- V3Pb (P6_3/mmc, #194), (0001) in-plane biaxial strain of +0.5%: LDA density of states within about 0.2 eV of the Fermi energy 1.399 states/eV per atom